{"formula": "RhSn2", "sg": "Fm-3m, No. 225", "case": "substitutional Bi impurity at the Sn site, 1 in 16", "xc": "AM05", "remark": "doubtful", "substitutional energy [eV]": 0.54}
{"formula": "In2PbCl2Br2", "sg": "P-1, No. 2", "case": "substitutional Sn impurity at the Pb site, 1 in 5", "xc": "rVV10", "substitutional energy [eV]": 0.33}